First-principles data

Calculations on an O atom (bonded to 2 In and 1 Zn; 3.55 Å from the defect) at an O vacancy holding two H (charge 0; as two H on metals; the missing O was bonded to 2 In and 2 Zn; nearest metals In at 1.9 Å, In at 2.2 Å, Zn at 2.3 Å, Zn at 2.3 Å and Ga at 3.4 Å) in low-density amorphous structure of InGaZnO4 at 5.24 grams per cubic centimetre with DFT-r2SCAN (remark: not checked against measurements; a learned potential made the glass; with the core hole its sign may differ) yield an initial-state O 1s core-level shift (CLS) from the mean O binding energy in the defect-free film of -0.74 eV and a defect-induced initial-state shift in the O 1s binding energy of the same atom of 0.00 eV.